- (11-1)-oriented InNaSi2O6 surface [C2/c]: r2SCAN+rVV10 E_surf 1.11 J/m²
- Au2InGa2Sn [Fmm2], (100) surface: r2SCAN+rVV10 E_surf 0.63 J/m²
- (11-21)-oriented Re3LaB2 surface [P6/mmm]: DFT (PBE) E_surf 1.95 J/m²
- (310)-oriented Ir4Ba3Ge4 surface [I-43m]: r2SCAN+rVV10 E_surf 1.22 J/m²